Simulation summary

We ran r²SCAN + defect scattering theory on hexagonal Al5W in P6322 (remark: not checked against measurements; this defect holds the excess only below a site fraction of about 3e-12 at 400 °C; only the initial slope, as a whole at.% may add far less; may not be converged with the cell's size) and found that its residual resistivity per at.% of excess W (dilute limit, with Al vacancy as the compensating defect, at the 6g Al site) is 69.0 μΩ cm. When tetragonal W5Si3 in I4/mcm is calculated with RPBE + defect scattering theory (remark: not checked against measurements; spin-orbit coupling would change it), the residual resistivity per atomic per cent of excess W, compensated by W on 8h Si sites, infinite-dilution limit is 56.6 μΩ-cm and the residual resistivity per atomic per cent of excess Si, compensated by vacant 4b W sites, infinite-dilution limit is 125 μΩ-cm.